PBE0-D3(BJ) gives the gas-phase reaction P(vinyl)3 → PH(vinyl)2 + C2H2 an imaginary frequency of the transition state (absolute value) of 941 cm^-1, a transition-state C-H bond length (bond being broken) of 1.854 angstrom, a transition-state P-C bond length (bond being broken) of 1.748 angstrom and a P-H distance of the forming bond at the TS of 1.499 angstrom.

r²SCAN-D4/SMD//B3LYP-D4 gives the wet-etch step in which aqueous OH⁻ breaks the Si-H bond of the silicon model cluster Si(SiH$_3$)(OH)$_2$-H (associative attack at 1 molar etchant, with 3 more water molecules included explicitly) (remark: this method missed its lab check) a ΔG(separated reactants → product complex) at 25 °C of -108.8 kJ mol⁻¹.

HSE06 ΔSCF on r²SCAN geometries gives an O atom (of a hydroxyl; neighbours Zn at 1.97 Å (which has 4 O), In at 2.16 Å (3 O), In at 2.55 Å (6 O); H at 0.968 Å; 0.97 Å from the defect) at interstitial H (charge -1; as a hydroxyl; nearest metals Zn at 2.4 Å, In at 2.6 Å, In at 3.0 Å, Ga at 3.2 Å and Ga at 3.2 Å) in low-density a-InGaZnO$_4$ model with ρ = 5.24 g·cm⁻³ (remark: a learned potential made the glass; metals trap two of the electrons, and in HSE06 such forms are almost never as stable as charge +1; includes a lasting rearrangement of the glass; without the cell's charged background, about 0.2 eV higher per unit of positive charge) an oxygen 1s core-level binding energy minus its mean value in the film without defects of 1.47 eV.

transition-state theory on rev-vdW-DF2//r²SCAN+rVV10 gives the reaction Ru(tmm)(CO)3 → Ru(tmm)(CO)2* + CO (Ru(tmm)(CO)3 = tricarbonyl(trimethylenemethane)ruthenium) at a full inhibitor layer of (dimethylamino)trimethylsilane (bound by SiMe3(NMe2) + H* → SiC3H9* + C2H7N; 3.9 per nm²), less one molecule per cell, on amorphous Ta$_2$O$_5$ film surface with an areal OH density of 4.7/nm² (1.27 nm² surface unit cell, gas-phase pressure of 10 Pa) (remark: not checked against measurements; one patch of a glass that a learned potential made; the slab has a lower form; with estimated vibrations) an Arrhenius activation energy of the reaction from the adsorbed state at 250 °C of 2.18 eV, a log10 k$_{fwd}$ (k$_{fwd}$ in s⁻¹, adsorbed reactant) at 250 °C of -8.2, a common logarithm of the rate coefficient for the reverse process (per second) at 250 °C of 10.8 and a log10 of the reactive sticking probability at 250 °C of -22.4.

RPBE gives the Ge solute–vacancy exchange jump into a neighboring Cu site of copper (Fm-3m) (migration path of 2.53 Å, initial-to-final site vector (0, 0.5, 0.5) in crystal coordinates) (remark: not checked against measurements) a migration energy E$_m$ of 0.46 eV.

r²SCAN gives the S$_{O}$ defect in corundum (alumina) (total spin moment of 1 μB in the +3 charge state and 0 μB in the +2 charge state, with a metastable structure in the +3 charge state) (remark: one charge is never the lowest (negative U); one charge would lose its carrier to a band; this method missed its lab check) a (3+/2+) triple donor level above the valence band of -0.20 eV and a (3+/2+) triple donor level below the conduction band of 7.35 eV.

r²SCAN+rVV10 gives Sb-doped wurtzite GaN with Sb on 4.17% of cation sites (0 GPa, Ga$_{46}$Sb$_2$N$_{48}$ quasirandom supercell, single configuration, one polar domain) (remark: not checked against measurements) a piezoelectric coefficient e$_{31}$ of -0.36 C m⁻², a piezoelectric coefficient e$_{15}$ of -0.26 C m⁻² and an e31,f piezoelectric coefficient of a substrate-clamped film of -0.44 C m⁻².

r²SCAN on r²SCAN+rVV10 geometries predicts that reacted AlH3(NMe3) (split into C3H11AlN (on Ni and Si) and H (on Si)) on clean NiSi(010) (Pnma setting, b the shortest axis) (areal coverage of 0.89 per square nanometer) (remark: the thin slab distorts; the surface is metastable, as it has a lower form; other products may be lower) has a work function Φ of the adsorbate/substrate system of 3.12 eV.

r²SCAN+rVV10 predicts that rutile TiO$_2$ with 2 Al_Ti and 1 V_O per 8-f.u. cell (lowest-energy config. found, (110) film, ε$_{biaxial}$ = -2%, SG Cm) (remark: not checked against measurements) has a strain energy E$_{strain}$ relative to the zero-stress cell of 41.2 meV per formula unit and a mean of the two in-plane principal stresses (tension taken as positive) of -11.2 GPa.

r²SCAN gives Ni on Co's site in fluorite-type CoSi2 (Fm-3m) (remark: not checked against measurements) a diagonal component of the isotropic elastic dipole tensor, P$_{11}$ = P$_{22}$ = P$_{33}$ (positive for lattice expansion) of 0.9 eV.

r²SCAN-D4//ωB97X-D3(BJ) gives the gas-phase dissociative electron attachment e⁻ + MnMe(CO)2 → MnMe(CO)⁻ + CO (remark: not checked against measurements) a 0 K thermochemical threshold energy of 0.18 eV.

r²SCAN+rVV10 predicts that pyrrole adsorbed on a-Si$_3$N$_4$ with an areal density of 4.3 per nm² for NH$_2$ and 4.3 per nm² for NH (1.16 nm² surface unit cell) (remark: not checked against measurements; one patch of a glass that a learned potential made; the slab has a lower form) has a molecular ΔE$_{ads}$ (negative for binding) of -0.79 eV.

HSE predicts that the O$_{i}$-Va$_{Ge}$ associate in germanium (ground-state configuration in each charge state) has a (-/2-) double acceptor level above the valence band of 0.59 eV, a ∂(ε(-1/-2) − E$_{VBM}$)/∂P of 20 meV/GPa and a ∂(E$_{CBM}$ − ε(-1/-2))/∂P of 31 meV/GPa.

r²SCAN gives the N$_{i}$ defect in 4H-silicon carbide (total spin moment of 0 μB in the +1 charge state and 1 μB in the 0 charge state) (remark: such energies were too low in their lab check) a classical (Franck-Condon) emission energy for radiative electron capture at charge +1 of 1.60 eV, a vertical defect-to-conduction-band transition energy, initial charge 0 of 2.42 eV, an E$_{em}$ for hole capture at q = 0 (vertical, if radiative) of 0.19 eV and a vertical photoionization energy for hole emission from charge state +1 of 1.01 eV.

r²SCAN+rVV10//rev-vdW-DF2 predicts that ScBr$_3$* + H* -> ScBr$_2$* + HBr* on Al/Sc-terminated Al$_3$Sc (111) (remark: this method puts whole depositions too far uphill) has a reaction energy with each species adsorbed separately of 2.70 eV.

rev-vdW-DF2//r²SCAN+rVV10 predicts that the reaction Mo(PhEt)2 → Mo(PhEt)* + PhEt* (Mo(PhEt)2 = bis(ethylbenzene)molybdenum) at a full inhibitor layer of pyridine (bound by pyridine → C5H4N* + ½ H2; 4.6 per nm²) on clean molybdenum (110) surface (1.54 nm² surface unit cell) (remark: not checked against measurements; a structure isn't fully relaxed; a surface atom is drawn up, over an unknown barrier; from a constrained structure, not a true saddle) has a transition-state energy relative to the separated reactants of 6.38 eV, an activation energy E$_a$ referenced to the adsorbed state of 7.05 eV and a transition-state destabilization by the inhibitor (positive if raised), inhibited minus uninhibited surface at their respective best sites of 9.28 eV.